ωB97M(2)//PBE0-D3(BJ) predicts that the gas-phase reaction NbH(NMe2)4 → Nb(NMe2)3 + HNMe2 (remark: not checked against measurements; the saddle lies below the separated products; the products need a change of spin) has a ΔH^‡(298 K), single step of 153.9 kJ/mol. RPBE//r2SCAN+rVV10 predicts that the etch step (*Si)GeCl3 + H(g) → *Si• + GeHCl3(g) (H• breaking the last Ge-Si back bond, from the Ge side) on mono-H-terminated Si(111), one H per top-layer Si (1.15 nm² slab cell) (remark: r2SCAN+rVV10 missed its lab check on barriers; semilocal DFT tends to lower or remove radicals' barriers; the saddle covers only a later part of the step) has a ΔETS (relative to the separated reactants) of -0.02 eV. DD-PBE0 gives oxygen vacancy in amorphous In–Zn–O (In:Zn = 5:1) (site average) (remark: a learned potential made the glass; may be too deep; leaves out levels buried in the valence band, so may be too shallow; some of its traps are shallow in r2SCAN, and may ionise in a larger cell) a filled Kohn-Sham defect level relative to the conduction band minimum, charge 0 of -1.28 eV. r2SCAN+rVV10 predicts that polar o-HfO2 with 3.12% of the cations replaced by Sn (no applied stress, one quasirandom Hf31SnO64 supercell, single-domain homogeneous reversal, Pbcm-mediated, O crossing from one side of the cation planes to the other) has a mean anion displacement between the two polarization states, relative to the cations of 0.693 Å and an average dynamical charge per anion along the switching path of -2.05 e.